Simulation summary

* CaCd₂TeO₆ (P2₁/c): r2SCAN meta-GGA nearest-neighbour bond length d(Te–O) 1.91 angstrom, nearest-neighbour bond length d(Ca–O) 2.24 angstrom, nearest-neighbour bond length d(Cd–O) 2.25 angstrom
* FeNi (Fd3̄m): r2SCAN meta-GGA nearest-neighbour bond length d(Fe–Ni) 2.44 angstrom
* Fr2PuO3 (Cmc21): r²SCAN+U nearest-neighbour bond length d(Pu–O) 2.04 angstrom, nearest-neighbour bond length d(Fr–O) 3.07 angstrom
* CuGe₁₂Si₁₆P₃ (P1): r2SCAN meta-GGA nearest-neighbour bond length d(Cu–P) 2.22 angstrom, nearest-neighbour bond length d(Cu–Si) 2.27 angstrom, nearest-neighbour bond length d(Si–P) 2.29 angstrom, nearest-neighbour P–P distance 2.30 angstrom, nearest-neighbour bond length d(Cu–Ge) 2.33 angstrom, nearest-neighbour Si–Si distance 2.33 angstrom
* Ba2Sn (Pnma): r2SCAN meta-GGA nearest-neighbour bond length d(Ba–Sn) 3.49 angstrom
* ordered Ba₂.₅Sr₀.₅Bi₂ (C2/m): r²SCAN+rVV10 nearest-neighbour bond length d(Ba–Bi) 3.46 angstrom, nearest-neighbour bond length d(Sr–Bi) 3.59 angstrom
* K2UPuS6 (P21/c): r²SCAN+rVV10 nearest-neighbour bond length d(U–S) 2.53 angstrom, nearest-neighbour bond length d(Pu–S) 2.65 angstrom, nearest-neighbour bond length d(K–S) 3.21 angstrom
* Ba₆BiSe₄ (Cmcm): r²SCAN+rVV10 nearest-neighbour bond length d(Ba–Se) 3.23 angstrom, nearest-neighbour bond length d(Ba–Bi) 3.53 angstrom
* Mn₃Te₄ (C2/m): r2SCAN meta-GGA nearest-neighbour bond length d(Mn–Te) 2.79 angstrom
* NbFeRhPt (Pmmm): r2SCAN meta-GGA nearest-neighbour bond length d(Fe–Pt) 2.71 angstrom, nearest-neighbour bond length d(Nb–Rh) 2.71 angstrom
* Y₈P₃NS₄ (R3̄m): r2SCAN meta-GGA nearest-neighbour bond length d(Y–N) 2.57 angstrom, nearest-neighbour bond length d(Y–P) 2.73 angstrom, nearest-neighbour bond length d(Y–S) 2.79 angstrom
* NbVGaC (P6₃mc): r2SCAN meta-GGA nearest-neighbour bond length d(V–C) 2.03 angstrom, nearest-neighbour bond length d(Nb–C) 2.18 angstrom, nearest-neighbour bond length d(V–Ga) 2.70 angstrom
* ordered YGa₀.₇₅Al₀.₂₅ (Pmm2): r2SCAN meta-GGA nearest-neighbour bond length d(Ga–Al) 2.59 angstrom, nearest-neighbour Ga–Ga distance 2.60 angstrom, nearest-neighbour bond length d(Y–Ga) 3.06 angstrom, nearest-neighbour bond length d(Y–Al) 3.09 angstrom
* C₁₂H₈Br₂CuN₂O₅ (P1̄): r²SCAN+rVV10 nearest-neighbour bond length d(H–O) 0.98 angstrom, nearest-neighbour bond length d(H–C) 1.08 angstrom, nearest-neighbour bond length d(C–O) 1.23 angstrom, nearest-neighbour bond length d(N–C) 1.33 angstrom, nearest-neighbour bond length d(C–Br) 1.89 angstrom, nearest-neighbour bond length d(Cu–O) 1.92 angstrom
* W2MoAl4Ge2 (C2): r2SCAN meta-GGA nearest-neighbour Al–Al distance 2.60 angstrom, nearest-neighbour bond length d(Mo–Ge) 2.60 angstrom, nearest-neighbour bond length d(Al–Ge) 2.62 angstrom, nearest-neighbour bond length d(W–Ge) 2.62 angstrom
* Y₄Zn₅Ge₆ (Cmc2₁): r2SCAN meta-GGA nearest-neighbour bond length d(Zn–Ge) 2.49 angstrom, nearest-neighbour Ge–Ge distance 2.50 angstrom, nearest-neighbour bond length d(Y–Ge) 2.89 angstrom